Computed values

ZnCd2S2Se (Imm2, no. 44), (100) facet, 6.1 Å film
functional: PBEsol
specific surface energy: 0.45 J m-2

HfSr2O4 (Pbam, no. 55), (010) facet, 5.2 Å film
functional: PBE0@PBE
electron affinity χ: 1.02 eV